DFT results

When 2H-SiC (+1.5% (0001) biaxial strain, out-of-plane dimension fixed) is calculated with CHGNet 0.3.0 (machine-learned potential), the strain energy is 6.536 meV/atom and the half-trace of the in-plane stress tensor (compression negative) is 6.056 GPa. When LaLuY2O6 (Pm) (-2% uniaxial strain along [010]) is calculated with DFT-PBEsol, the strain energy is 1.404 meV/atom and the uniaxial stress σ (positive in tension) is -1.595 GPa.